compound	space group	functional	formation enthalpy [eV/atom]
C12H12FeO6	P21/c	r²SCAN+rVV10	-0.47